When substitutional P on the Al site at the Σ5(310)[001] symmetric tilt grain boundary of CsCl-type RuAl (areal solute density 1.18 atoms/nm²) is calculated with DFT-PBEsol (remark: not checked against measurements), the segregation energy at the most favorable site relative to the corresponding bulk RuAl site, negative if segregating is -0.59 eV.